Simulation summary

| Compound | System | Theory | Remark | Nuclear quadrupole coupling constant C_Q of ¹⁷O [MHz] |
|---|---|---|---|---|
| low-density a-InGaZnO4 (ρ = 5.53 g/cm³) | O atom (bonded to 2 In and 2 Zn at 2.02 to 2.22 Å), defect-free, melt-quenched sample 6 | HSE06 on r2SCAN geometries | such values missed their lab check; a learned potential made the glass | 1.56 |